First-principles data

rev-vdW-DF2//r2SCAN+rVV10 gives the reaction HCl(g) → HCl(surface, split or whole) on HCl-adsorbed α-quartz SiO2(0001) (7.0 molecules/nm², initially bare with Si–O–Si termination) (1.44 nm² supercell) (remark: not checked against measurements; a rebuilt layer, which a real surface needn't reach) a mean ΔE_rxn from zero up to this coverage of -0.60 eV and a mean reaction energy between 4.9 nm⁻² and this coverage of -0.20 eV. harmonic transition-state theory on optB88-vdW//rev-vdW-DF2 predicts that the transfer of an N,N'-diisopropylacetamidinato ligand from Al(iPr-amd)(C2H5)* to the Al/Ni-terminated NiAl(110) surface, leaving Al(C2H5)* (iPr-amd: N,N'-diisopropylacetamidinate) (remark: the same calculation in rev-vdW-DF2 missed its lab check on barriers) has a log10(k_1/s⁻¹), forward step, T = 200 °C of 0.8, a log10(k_1/s⁻¹), forward step, T = 300 °C of 2.9, a log10(k_1/s⁻¹), forward step, T = 400 °C of 4.4 and a log10 of the reverse rate constant in s⁻¹ at 300 °C, per site at unit coverages of 6.0.